Computed values

crystal & space group & case & method & average surface stress (fxx + fyy)/2 (positive in tension) [N/m] \\
\hline
C40 titanium disilicide(10-10) surface & - & a half layer of Ti termination above 2 Si & r2SCAN & 0.4 \\
TbPd₂Si₂(0 0 1) surface & I4/mmm, no. 139 & a half layer of Tb termination above Si & r2SCAN & 0.7 \\